cubic MgZrCo4 intermetallic in F-43m, no. 216; r2SCAN (remark: without LO-TO splitting); top zone-centre optical mode 322 cm^-1
tetragonal indium gallium antimonide (In3GaSb4) in P-4m2, no. 115; vdW-DF2 (remark: without LO-TO splitting); top zone-centre optical mode 172 cm^-1
tetragonal MoFe3 intermetallic in I4/mmm, no. 139; PBEsol (remark: doubtful; without LO-TO splitting); top zone-centre optical mode 251 cm^-1
monoclinic lead cadmium sulfide (PbCd3S4) in Cm, no. 8, at the lattice parameters of PbCd3Se4; PBEsol (remark: without LO-TO splitting); top zone-centre optical mode 265 cm^-1
damiaoite (PtIn2); LDA (remark: without LO-TO splitting); top zone-centre optical mode 145 cm^-1
ZrSe2I2 in C2/m; PET-OMat-S+D3(BJ) (machine-learned potential) (remark: without LO-TO splitting); top zone-centre optical mode 307 cm^-1
cubic francium barium strontium fluoride (Fr2BaSrF6) in Fm-3m, no. 225, -2% equibiaxial strain in (111); HSE06 (remark: doubtful: the cell may not be fully relaxed; without LO-TO splitting); top zone-centre optical mode 427 cm^-1
rhombohedral scandium lead tin oxide (Sc2PbSnO6) in R-3, no. 148; PBEsol (remark: without LO-TO splitting); top zone-centre optical mode 668 cm^-1